First-principles data

Q: What does r2SCAN+rVV10 give for In1 K5 Te4 (I-4, No. 82)?
A: The volume is 44.5 Å³/atom.